Computed values

Q: What does r2SCAN give for Na4Cu2NiF10 (P21)?
A: The enthalpy of formation is -2.47 eV/atom.

Q: What does r2SCAN give for LuMn₂Ge₂ (lutetium manganese germanide) (I4/mmm)?
A: The enthalpy of formation is -0.50 eV/atom.

Q: What does r2SCAN give for La2YRhO6 (P21/m)?
A: The enthalpy of formation is -3.04 eV/atom.

Q: What does r2SCAN+rVV10 give for PdCuSb₂ (palladium copper antimonide) (P-3m1)?
A: The enthalpy of formation is -0.22 eV/atom.

Q: What does r2SCAN+rVV10 give for Cu₂MnWTe₅ (copper manganese tungsten telluride) (P-42₁m)?
A: The enthalpy of formation is -0.16 eV/atom.

Q: What does r2SCAN give for Ba₃La₂Sb₄ (barium lanthanum antimonide) (P-1)?
A: The enthalpy of formation is -1.40 eV/atom.

Task: estimate the HSE06 result for NaPbSmO4 (P4122).
Answer: enthalpy of formation -1.93 eV/atom

Task: estimate the r2SCAN+rVV10 result for SbO(AsO₄) (C2/c) (non-spin-polarized).
Answer: enthalpy of formation -1.43 eV/atom

Q: What does r2SCAN+rVV10 give for Si₂Se₃ (P-1)?
A: The enthalpy of formation is -0.45 eV/atom.

Task: estimate the r2SCAN result for Mn2BeAs2 (P42/nmc).
Answer: enthalpy of formation -0.28 eV/atom

Task: estimate the r2SCAN+rVV10 result for LiHgAs (lithium mercury arsenide) (Pnma).
Answer: enthalpy of formation -0.35 eV/atom

Q: What does r2SCAN give for K₂CuSb (potassium copper antimonide) (Cmcm) (non-spin-polarized)?
A: The enthalpy of formation is -0.41 eV/atom.

Task: estimate the r2SCAN+rVV10 result for YZr₂Te₃ (yttrium zirconium telluride) (P-62m).
Answer: enthalpy of formation -1.18 eV/atom

Task: estimate the r2SCAN result for BaSrYTaO6 (Pc).
Answer: enthalpy of formation -3.46 eV/atom

Task: estimate the r2SCANh result for BaCrRuH₆ (barium chromium ruthenium hydride) (Cc).
Answer: enthalpy of formation -0.39 eV/atom

Task: estimate the r2SCAN+U+rVV10 result for Bi₂NiHfO₆ (bismuth nickel hafnium oxide) (R3).
Answer: enthalpy of formation -2.00 eV/atom

Task: estimate the r2SCAN+rVV10 result for PbSnSe2 (R-3m).
Answer: enthalpy of formation -0.55 eV/atom

Q: What does r2SCAN give for the Pu-Cu-Hg compound PuCuHg (P6₃/mmc)?
A: The enthalpy of formation is -0.23 eV/atom.

Task: estimate the r2SCAN+rVV10 result for the Sr-Sn compound SrSn₆ (R-3m).
Answer: enthalpy of formation -0.23 eV/atom

Q: What does r2SCAN+rVV10 give for Ge5Te3 (Cmcm)?
A: The enthalpy of formation is 0.02 eV/atom.

Task: estimate the r2SCAN+rVV10 result for Pd₂SnRuTe₆ (palladium tin ruthenium telluride) (Pm) (non-spin-polarized).
Answer: enthalpy of formation -0.35 eV/atom

Q: What does r2SCAN+U+rVV10 give for NdNi₂SbO₆ (P6₃/m)?
A: The enthalpy of formation is -2.04 eV/atom.

Task: estimate the PBEsol result for LaMoN₃ (lanthanum molybdenum nitride) (R3c).
Answer: enthalpy of formation -1.02 eV/atom

Task: estimate the r2SCAN+rVV10 result for Sc₃AsO₆ (P-1).
Answer: enthalpy of formation -3.25 eV/atom

Task: estimate the r2SCAN result for ZnGeF₄ (Pnma).
Answer: enthalpy of formation -2.35 eV/atom

Q: What does r2SCAN give for MgZn₂O₃ (magnesium zinc oxide) (P2₁)?
A: The enthalpy of formation is -2.05 eV/atom.

Task: estimate the r2SCAN+U result for Cu₄MnFe₃In₈O₂₀ (Pmm2).
Answer: enthalpy of formation -1.66 eV/atom

Task: estimate the r2SCAN+U result for FeO (iron oxide) (P4₂/mmc).
Answer: enthalpy of formation -1.38 eV/atom
As measured, FeO (wüstite, Fm-3m) has a formation enthalpy of -272 kJ/mol (298.15 K, actual composition about Fe0.95O).

Task: estimate the r2SCAN result for Al₃Sn₂F₁₇ (aluminum tin fluoride) (P-1).
Answer: enthalpy of formation -3.26 eV/atom

Task: estimate the r2SCAN result for Fe3CoSb4 (P2/m).
Answer: enthalpy of formation 0.06 eV/atom

Q: What does r2SCAN give for the Ti-Pt compound Ti₃Pt₅ (Amm2)?
A: The enthalpy of formation is -0.93 eV/atom.

Task: estimate the r2SCAN result for Cu₅MoO₄ (copper molybdenum oxide) (P-3).
Answer: enthalpy of formation -0.83 eV/atom